Formula	Symmetry	Case	measured	Functional	Remark	Surface energy γ [J/m2]
(001) BiNbTi$_{2}$ surface	P4$_{2}$/mmc, tetragonal	-	-	DFT-r2SCAN	-	1.54
(101) Ag$_{5}$Ca$_{2}$ surface	Ibam, orthorhombic	-	-	DFT-r2SCAN	-	0.74
(110) AlCd$_{2}$AgS$_{4}$ surface	Pmn2$_{1}$, orthorhombic	-	-	DFT-r2SCAN	-	0.36
(1$\bar{1}$1) Tl$_{2}$Te$_{3}$O$_{7}$ surface	P$\bar{1}$, triclinic	-	-	DFT-r2SCAN	-	0.19
(20$\bar{2}$1) NiAs-type ScTe surface	-	-	-	DFT-PBEsol	-	0.82
(0001) GeSb$_{2}$Se$_{4}$ surface	R3m, rhombohedral	-	-	r2SCAN+rVV10	-	0.18
(010) MnK$_{2}$Se$_{2}$ surface	Ibam, orthorhombic	-	-	DFT-r2SCAN	-	0.21
(301) double perovskite CuSr$_{2}$TeO$_{6}$ surface	-	-	-	DFT-r2SCAN	-	1.21
(11$\bar{2}$1) SnCu$_{2}$BaS$_{4}$ surface	P3$_{1}$21, trigonal	-	-	r2SCAN+rVV10	may be polar	0.71
(010) Mg$_{3}$Se$_{2}$S surface	Cmc2$_{1}$, orthorhombic	-	-	DFT-r2SCAN	-	0.54
Tm4NiHg	F-43m	(111) surface, no spin	-	DFT-r2SCAN	-	1.16
(013) Ba$_{4}$N$_{2}$Cl$_{5}$ surface	Immm, orthorhombic	-	-	r2SCAN+rVV10	-	0.44
AgCuAl2Te4 (silver copper aluminum telluride)	I-4	(101) slab	-	r2SCAN+rVV10	-	0.49
TiO2-II	Pbcn	(111) surface	TiO2 (rutile, P42/mnm): mean surface energy 2.2 J/m² (anhydrous surface)	DFT-r2SCAN	-	1.05
(100) SnHgK$_{2}$Se$_{4}$ surface	I$\bar{4}$2m, tetragonal	-	-	r2SCAN+rVV10	-	0.34
(201) GaFeMn surface	Pnma, orthorhombic	-	-	DFT-r2SCAN	-	1.69
(100) In$_{3}$Ag$_{2}$Sr surface	C2/m, monoclinic	-	-	DFT-r2SCAN	-	0.73
(011) Co$_{6}$FeMn surface	Amm2, orthorhombic	-	-	DFT-r2SCAN	-	2.62
(10$\bar{1}$) MgTeO$_{4}$ surface	P2/c, monoclinic	-	-	DFT-r2SCAN	-	1.14
(110) RhSrGe$_{2}$ surface	Cmcm, orthorhombic	-	-	DFT-r2SCAN	-	0.92
(100) Ti$_{5}$La$_{4}$Te$_{3}$O$_{24}$ surface	P1, triclinic	-	-	DFT-r2SCAN	may be polar	0.93
(410) RhCaAs$_{2}$ surface	Pnma, orthorhombic	-	-	r2SCAN+rVV10	-	0.99
(01$\bar{1}$5) Co$_{15}$Ti$_{2}$Y$_{2}$ surface	R$\bar{3}$m, rhombohedral	-	-	DFT-r2SCAN	-	2.25
(20$\bar{2}$1) OsRu$_{3}$ surface	P6$_{3}$/mmc, hexagonal	-	-	DFT-r2SCAN	-	3.31